Computed values

PBEsol gives hexagonal Ca3ZnAl3In2 (P-62m) a bulk modulus B_0 of 51 GPa.
PBEsol predicts that monoclinic Cs2Ga2SeTe3 (C2) has a bulk modulus B_0 of 20 GPa.
PBEsol gives hexagonal ZrPtGe (P6_3mc) a bulk modulus B_0 of 157 GPa.
Stillinger-Weber (force field) predicts that monoclinic CdZn2Se2S (Cc) has a bulk modulus B_0 of 69 GPa.
LDA predicts that tetragonal MgPtPd2 (P4/mmm) has a bulk modulus B_0 of 188 GPa.
SevenNet-l3i5+D3(BJ) (machine-learned potential) gives triclinic ZnCdAl2Br8 (P1) a bulk modulus B_0 of 8 GPa.
PET-MAD-S 1.6 (machine-learned potential) predicts that monoclinic YScAl2N4 (P2/m) has a bulk modulus B_0 of 203 GPa.
PBEsol predicts that tetragonal ZrRhCuSi2 (I-4m2) has a bulk modulus B_0 of 182 GPa.
vdW-DF predicts that rhombohedral PbWF6 (R-3) has a bulk modulus B_0 of 29 GPa.
HSE06 gives SrMgCu2Hg2 (P-3m1) a bulk modulus B_0 of 50 GPa.
HSE03 gives In2GeS (R-3m) a bulk modulus B_0 of 59 GPa.
PET-OMat-S (machine-learned potential) gives TiNb2Ru3 (P4/mmm) a bulk modulus B_0 of 219 GPa.
HSE06 predicts that orthorhombic YPdZn2Al (Imm2) has a bulk modulus B_0 of 87 GPa.
PBEsol gives orthorhombic HfTiNi6 (Cmmm) a bulk modulus B_0 of 204 GPa.
GFN1-xTB (tight binding) gives B5As2P3 (R3m) a bulk modulus B_0 of 161 GPa.
MACE-MPA-0 (machine-learned potential) predicts that BaCu4As2 (Cmmm) has a bulk modulus B_0 of 51 GPa.